Simulation summary

* manganese aluminum chromium sulfide (MnAlCr4S8) (space group F-43m, No. 216): r2SCAN nearest-neighbour bond length d(Al–S) 2.30 angstrom, nearest-neighbour bond length d(Mn–S) 2.35 angstrom, nearest-neighbour bond length d(Cr–S) 2.38 angstrom
* Sr2Sb2O2S3 (space group C2/m, No. 12): r2SCAN nearest-neighbour bond length d(Sb–O) 1.95 angstrom, nearest-neighbour bond length d(Sr–O) 2.45 angstrom, nearest-neighbour bond length d(Sb–S) 2.71 angstrom
* Sn(SO4)2·2H2O (space group P21/c, No. 14): r²SCAN+rVV10 nearest-neighbour bond length d(H–O) 1.00 angstrom, nearest-neighbour bond length d(S–O) 1.45 angstrom, nearest-neighbour bond length d(Sn–O) 2.04 angstrom
* Tb(OH)2Cl (space group P21/m): r2SCAN nearest-neighbour bond length d(O–H) 0.97 angstrom, nearest-neighbour bond length d(Tb–O) 2.34 angstrom, nearest-neighbour bond length d(H–Cl) 2.48 angstrom
* Mn(BF4)2 (space group Pnma, No. 62): r²SCAN+U nearest-neighbour bond length d(B–F) 1.36 angstrom, nearest-neighbour bond length d(Mn–F) 2.13 angstrom
* InGaTe3 (space group Cc): r²SCAN+rVV10 nearest-neighbour bond length d(Ga–Te) 2.57 angstrom, nearest-neighbour bond length d(In–Te) 2.73 angstrom
* aluminum selenide (Al2Se5) (space group C2/m, No. 12): r²SCAN+rVV10 nearest-neighbour bond length d(Al–Se) 2.34 angstrom, nearest-neighbour Se–Se distance 2.67 angstrom
* A15 Ta3Sn: r2SCAN nearest-neighbour Ta–Ta distance 2.65 angstrom, nearest-neighbour bond length d(Ta–Sn) 2.96 angstrom
* sodium gadolinium oxide (NaGdO2) (space group I41/amd, No. 141): r2SCAN nearest-neighbour bond length d(Gd–O) 2.32 angstrom, nearest-neighbour bond length d(Na–O) 2.34 angstrom
* FeIn(BO3)2 (space group R-3, No. 148): r²SCAN+U nearest-neighbour bond length d(B–O) 1.38 angstrom, nearest-neighbour bond length d(Fe–O) 2.03 angstrom, nearest-neighbour bond length d(In–O) 2.18 angstrom
* Cu2HgGeSeS3 (space group Cm): r2SCAN nearest-neighbour bond length d(Ge–S) 2.26 angstrom, nearest-neighbour bond length d(Cu–S) 2.28 angstrom, nearest-neighbour bond length d(Ge–Se) 2.38 angstrom, nearest-neighbour bond length d(Hg–S) 2.57 angstrom
* Ba3SrTa2O9 (space group P63/m): r2SCAN nearest-neighbour bond length d(Ta–O) 1.89 angstrom, nearest-neighbour bond length d(Sr–O) 2.44 angstrom, nearest-neighbour bond length d(Ba–O) 2.68 angstrom
* nickel vanadium oxide (NiV3O8) (space group C2, No. 5): r²SCAN+U nearest-neighbour bond length d(V–O) 1.66 angstrom, nearest-neighbour bond length d(Ni–O) 1.92 angstrom
* chromium titanium oxide (Cr2TiO5) (space group Cmcm, No. 63): r²SCAN+U nearest-neighbour bond length d(Ti–O) 1.84 angstrom, nearest-neighbour bond length d(Cr–O) 1.94 angstrom
* ordered CdSnAs0.5P1.5 (space group C2, No. 5): r²SCAN+rVV10 nearest-neighbour bond length d(Sn–P) 2.52 angstrom, nearest-neighbour bond length d(Cd–P) 2.56 angstrom, nearest-neighbour bond length d(Sn–As) 2.60 angstrom
* samarium erbium sulfide (SmEr3S6) (space group P21/m, No. 11): r2SCAN nearest-neighbour bond length d(Er–S) 2.63 angstrom, nearest-neighbour bond length d(Sm–S) 2.85 angstrom
* cubic perovskite LiEuH3: r2SCAN nearest-neighbour bond length d(Li–H) 1.86 angstrom, nearest-neighbour bond length d(Eu–H) 2.63 angstrom
* lead lanthanum vanadium oxide (PbLa3VO8) (space group Cmcm, No. 63): r2SCAN nearest-neighbour bond length d(V–O) 1.69 angstrom, nearest-neighbour bond length d(Pb–O) 2.21 angstrom, nearest-neighbour bond length d(La–O) 2.36 angstrom
* α-NiS (space group P63/mmc, No. 194): r2SCAN nearest-neighbour bond length d(Ni–S) 2.41 angstrom
* niobium chloride (Nb3Cl8) (space group P-3m1, No. 164): r²SCAN+rVV10 nearest-neighbour bond length d(Nb–Cl) 2.43 angstrom
* calcium zinc tungsten nitride (CaZn2WN4) (space group Pmn21, No. 31): r2SCAN nearest-neighbour bond length d(W–N) 1.86 angstrom, nearest-neighbour bond length d(Zn–N) 2.03 angstrom, nearest-neighbour bond length d(Ca–N) 2.31 angstrom
* copper tantalum vanadium sulfide (Cu6TaVS8) (space group P-4m2, No. 115): r2SCAN nearest-neighbour bond length d(V–S) 2.20 angstrom, nearest-neighbour bond length d(Cu–S) 2.29 angstrom, nearest-neighbour bond length d(Ta–S) 2.31 angstrom
* BiGeTe3 (space group C2/m, No. 12): r²SCAN+rVV10 nearest-neighbour Te–Te distance 2.76 angstrom, nearest-neighbour bond length d(Ge–Te) 2.83 angstrom, nearest-neighbour bond length d(Bi–Te) 3.00 angstrom
* silver manganese tin telluride (Ag2MnSnTe4) (space group I-42m, No. 121): r²SCAN+rVV10 nearest-neighbour bond length d(Mn–Te) 2.74 angstrom, nearest-neighbour bond length d(Ag–Te) 2.76 angstrom, nearest-neighbour bond length d(Sn–Te) 2.79 angstrom
* ordered Mg0.2Cd0.8O (space group I4/m, No. 87): r2SCAN nearest-neighbour bond length d(Mg–O) 2.15 angstrom, nearest-neighbour bond length d(Cd–O) 2.30 angstrom
* Cs2Cd(SeO3)2 (space group R-3m, No. 166): r2SCAN nearest-neighbour bond length d(Se–O) 1.70 angstrom, nearest-neighbour bond length d(Cd–O) 2.35 angstrom, nearest-neighbour bond length d(Cs–O) 3.21 angstrom
* gallium zirconium nitride (GaZr4N3) (space group P63/mmc, No. 194): r2SCAN nearest-neighbour bond length d(Zr–N) 2.27 angstrom, nearest-neighbour bond length d(Ga–Zr) 2.92 angstrom
* chromium thorium sulfide (CrThS3) (space group Pnma, No. 62): r2SCAN nearest-neighbour bond length d(Cr–S) 2.40 angstrom, nearest-neighbour bond length d(Th–S) 2.81 angstrom
* potassium silver niobium sulfide (K2AgNbS4) (space group Fddd, No. 70): r²SCAN+rVV10 nearest-neighbour bond length d(Nb–S) 2.29 angstrom, nearest-neighbour bond length d(Ag–S) 2.54 angstrom, nearest-neighbour bond length d(K–S) 3.31 angstrom
* Cu2CdSiTe2Se2 (space group Fmm2, No. 42): r²SCAN+rVV10 nearest-neighbour bond length d(Si–Se) 2.32 angstrom, nearest-neighbour bond length d(Cu–Se) 2.42 angstrom, nearest-neighbour bond length d(Si–Te) 2.52 angstrom, nearest-neighbour bond length d(Cd–Se) 2.70 angstrom
* silver manganese chromium selenide (AgMnCr4Se8) (space group F-43m, No. 216): r2SCAN nearest-neighbour bond length d(Mn–Se) 2.50 angstrom, nearest-neighbour bond length d(Cr–Se) 2.51 angstrom, nearest-neighbour bond length d(Ag–Se) 2.55 angstrom
* Ca3SbAs (space group Pmmn): r²SCAN+rVV10 nearest-neighbour bond length d(Ca–As) 2.94 angstrom, nearest-neighbour bond length d(Ca–Sb) 3.03 angstrom